First-principles data

crystal; symmetry; functional; remark; result
Sc3CSe; Cmcm, No. 63; r2SCAN; -; K 95.8 GPa
hexagonal Laves phase MgIr2; -; r2SCAN; -; "interband contribution to ε2 at 0.5 eV 36; interband contribution to ε2 at 0.75 eV 22; interband contribution to ε2 at 1 eV 36; interband contribution to ε2 at 1.25 eV 44; interband contribution to ε2 at 1.5 eV 43; interband contribution to ε2 at 2 eV 32"
Pd8Ge2Te; C2/m, No. 12; r2SCAN; -; "Pd 4d partial density of states at the Fermi level per eV per Pd atom 0.24; Ge 4s partial density of states at the Fermi level per eV per Ge atom 0.059; Ge 4p partial density of states at the Fermi level per eV per Ge atom 0.32; Te 5s partial density of states at the Fermi level per eV per Te atom 0.064; Te 5p partial density of states at the Fermi level per eV per Te atom 0.45"
KTiVCl6; C2/c; HSE06; -; calculated lowest direct bandgap 2.33 eV
AuZn intermetallic; P2/m, No. 10; r2SCAN; -; "average net Bader charge per Au atom -0.62 e; average net Bader charge per Zn atom 0.62 e"
Ce2VWN6 (cerium vanadium tungsten nitride); P2_1/c, No. 14; r2SCAN; -; "V–N nearest-neighbor distance 1.96 Å; W–N nearest-neighbor distance 2.00 Å; Ce–N nearest-neighbor distance 2.36 Å"
La4Y5 intermetallic; I4/mmm, No. 139; r2SCAN; -; "shear modulus 21.5 GPa; elastic modulus (E) 52.2 GPa; Poisson ratio (ν) 0.22; density 5.14 g cm⁻³; K 30.5 GPa; universal elastic anisotropy (AU) 1.4"
La3Rh2Zn4; C2/m; r2SCAN; -; "interband contribution to ε2 at 3 eV 13; interband contribution to ε2 at 5 eV 5.3"
HfTiRu intermetallic; Amm2, No. 38; r2SCAN; -; "reflectance at a wavelength of 450 nm 55 %; reflectance at a wavelength of 550 nm 56 %; reflectance at a wavelength of 633 nm 58 %; reflectance at a wavelength of 650 nm 58 %"
ZrTiCuGa intermetallic; F-43m, No. 216; r2SCAN; -; "mean Bader basin volume V_Bader of Zr 15.4 Å3; mean Bader basin volume V_Bader of Ti 12.4 Å3; mean Bader basin volume V_Bader of Cu 17.6 Å3; mean Bader basin volume V_Bader of Ga 21.0 Å3"
HoNiGa; Pnma; r2SCAN; -; worst-axis ρ0λ 24.5 ×10⁻¹⁶ Ω m²
La2AuZn2 intermetallic; C2/m, No. 12; r2SCAN; -; formation energy per atom -0.54 eV atom⁻¹
C6H8CdI2N4; C2/c, No. 15; r2SCAN + SOC; -; "valence-band spin-splitting energy 0.00 meV; k-linear spin-splitting coefficient of the valence band 0.00 eV Å; spin splitting ΔCB 0.00 meV; conduction-band spin-splitting coefficient α 0.00 eV Å"
La3CoInS7 (lanthanum cobalt indium sulfide); P6_3, No. 173; r2SCAN; -; "occupied In 5s band center relative to the valence band maximum -6.55 eV; indium 5p occupation number per atom 1.6; sulfur 3p occupation number per atom 4.7; occupied S 3p band center relative to the valence band maximum -2.20 eV"
Mg4In7Sn; P-1; r2SCAN; -; "reflectance at a wavelength of 450 nm 89 %; reflectance at a wavelength of 550 nm 88 %; reflectance at a wavelength of 633 nm 87 %; reflectance at a wavelength of 650 nm 87 %"
Ta4C3N; Pm-3m; r2SCAN; -; "mean Bader basin volume V_Bader of Ta 10.7 Å3; mean Bader basin volume V_Bader of C 11.5 Å3; mean Bader basin volume V_Bader of N 10.5 Å3"
La6Rh3Pt intermetallic; P2_1/m, No. 11; r2SCAN; -; "DOS at EF with SOC 0.73 per eV per atom; cohesive energy per atom with spin-orbit coupling (SOC) 5.17 eV atom⁻¹"
ordered BeTe0.5Se0.5; I-42d, No. 122; HSE06; -; "calculated lowest direct bandgap 2.95 eV; calculated E_gap with SO coupling 2.74 eV; calculated smallest direct gap including spin–orbit coupling (SOC) 2.74 eV"
Mg2ScNpN4 (magnesium scandium neptunium nitride); P2/m, No. 10; r2SCAN; -; formation energy per atom -1.45 eV atom⁻¹
SnNbTe2 (tin niobium telluride); P-6m2, No. 187; r2SCAN+rVV10; -; "C11 95.7 GPa; C12 26.2 GPa; C13 23.0 GPa; C33 146 GPa; C44 5.4 GPa"
C14H8Cl2O2; P2/c, No. 13; r2SCAN+rVV10 shifted to the HSE06 gap; -; "refractive index in the long-wavelength limit 1.86; electronic part of the relative permittivity (εel) 3.44; refractive index n (λ = 589 nm) 1.92; optical anisotropy Δn in the long-wavelength limit 0.431; optical birefringence at 589 nm 0.500; Abbe coefficient 17"
La11V12O36 (lanthanum vanadium oxide); P1, No. 1; r2SCAN+U; -; net magnetic moment μ 0.00 Bohr magnetons per atom
MgBeSi2P4; I-4, No. 82; r2SCAN; -; energy spacing of the two uppermost valence bands 0.00 eV
TaRhCu2; I-4m2; r2SCAN; elastically unstable; "C11 228 GPa; C12 246 GPa; C13 178 GPa; C33 335 GPa; C44 86.3 GPa; C66 144 GPa"
La4MgCo; F-43m; r2SCAN; -; "La 5d partial density of states at the Fermi level per eV per La atom 0.96; La 4f partial density of states at the Fermi level per eV per La atom 0.083; Co 3d partial density of states at the Fermi level per eV per Co atom 0.58"
Mg2HfAl5; I4/mmm; r2SCAN; -; "C11 158 GPa; C12 50.5 GPa; C13 50.1 GPa; C33 140 GPa; C44 32.2 GPa; C66 86.4 GPa"
BaHg6 intermetallic; Pnma, No. 62; r2SCAN; -; formation energy per atom -0.34 eV atom⁻¹
Bi4Mn3ScO12 (bismuth manganese scandium oxide); C2, No. 5; r2SCAN+U; -; "calculated lowest direct bandgap 1.05 eV; calculated E_gap with SO coupling 0.89 eV"
C7H12N6; P-1, No. 2; r2SCAN + SOC; -; "valence-band spin-splitting energy 0.00 meV; k-linear spin-splitting coefficient of the valence band 0.00 eV Å; spin splitting ΔCB 0.00 meV; conduction-band spin-splitting coefficient α 0.00 eV Å"
ordered Hf0.5Ti0.5In; P4/mmm, No. 123; r2SCAN; -; "C11 156 GPa; C12 75.7 GPa; C13 69.0 GPa; C33 169 GPa; C44 81.3 GPa; C66 68.7 GPa"
Na2AuSbCl6; P1, No. 1; r2SCAN+rVV10; -; occupied Cl 3p band center relative to the valence band maximum -2.58 eV
Ba2Pt3AgSi4 (barium platinum silver silicide); P-4m2, No. 115; r2SCAN; -; "plasma frequency ωp 4.13 eV; Fermi-surface rms average of vF 5.15 ×10⁵ m/s; electrical resistivity times electron MFP 15.7 ×10⁻¹⁶ Ω m²; plasma frequency along the direction where it is lowest 2.75 eV; largest principal plasma frequency 4.67 eV; ρλ along the most favorable axis 12.1 ×10⁻¹⁶ Ω m²"